DFT results

tetragonal Ge2NbRu3 [No. 123]; MACE-MPA-0 (machine-learned potential); lowest zone-center optical phonon frequency (negative if imaginary): 69.73 cm⁻¹